First-principles data

Al(CH3)3* → Al(CH3)2* + CH3* over Al3Sc(111) terminated by Al and Sc, CH3 precoverage 8.6 nm⁻² (lateral cell area: 1.16 nm²) was studied in rev-vdW-DF2 (remark: this method missed its lab check on clean surfaces' barriers; the barrier may be too high, as the path starts above the reactants' lowest state), where its activation energy (Ea) relative to the adsorbed reactant state equals 2.00 eV, its reverse activation energy relative to the separately adsorbed products equals 0.86 eV and its ETS relative to the gas-phase reactant equals 1.39 eV.
Within LAK on r2SCAN geometries, an O atom (bonded to 2 Ga and 2 Zn; 3.38 Å from the defect) at interstitial H (charge +1; as a hydroxyl; nearest metals Ga at 2.4 Å, Ga at 2.4 Å, Ga at 2.6 Å, Zn at 2.7 Å and Zn at 3.1 Å) in amorphous ternary oxide containing gallium and zinc in a mole ratio of 5 to 1 (remark: such values missed their lab check; a learned potential made the glass) is found to have a ¹⁷O NMR quadrupolar coupling parameter C_Q of 2.84 MHz.
Within harmonic transition-state theory on r2SCAN+rVV10//rev-vdW-DF2, the breakup of surface-bound HfNF into an adsorbed HfN fragment and one fluorine adatom on the hafnium/nitrogen-terminated (100) face of HfN (remark: the same calculation in rev-vdW-DF2 missed its lab check on barriers) is found to have a base-10 logarithm of the forward reaction rate constant in s⁻¹ at 200 °C of -0.1, a base-10 logarithm of the forward reaction rate constant in s⁻¹ at 300 °C of 2.1, a base-10 logarithm of the forward reaction rate constant in s⁻¹ at 400 °C of 3.7 and a log10(k_rev/s⁻¹) at 300 °C, per site at unit coverages of 5.9.
Hf(NMe2)4 adsorbed on bare Ru(10-10) (coverage 1.09 per nm², intact) was studied in vdW-DF2, where its closest bonding distance of adsorbate Hf to surface Ru equals 2.89 Å.